Simulation summary

When the (11-20) surface of ordered Cd0.5Hg0.5S0.5Se0.5 (space group R3m) (4.2 Å film) is calculated with HSE03, the calculated band gap is 2.20 eV.
We ran r²SCAN on a two-dimensional crystal of SiH (space group P-3m1) (1 layer) and found that its calculated band gap is 2.45 eV.
When Sn3GeSi4C8 (space group R3m) is calculated with mBJ, the calculated band gap is 1.58 eV.
We ran HSEsol on the (110) surface of TaAsP (space group C2/m) (12.3 Å film) and found that its calculated band gap is 0.00 eV.